Computed values

SiO2(101) (α-cristobalite, single SiOH: 4.9 nm⁻²), Ni atom (in CHNiO2; bonded to 2 O and C, and to 2 O of the surface) of the adsorbed product of the step O-Ni(C5H5)* + HCOOH → O-Ni(O2CH)* + CpH (earlier: NiCp2 binds at O-H and loses Cp as CpH), adsorbed at a surface density of 0.61 × 10¹⁴ per cm² / r2SCAN+rVV10 (remark: the product may have lower forms) / shortest Ni–O bond length 2.02 Å / longest Ni–O bond 2.03 Å / r(Ni-C) 2.34 Å / minimum Ni–O bond distance to the substrate 1.80 Å / maximum Ni–O bond distance to the substrate 2.07 Å / z coordinate relative to the highest non-hydrogen atom of the slab without adsorbate 0.6 Å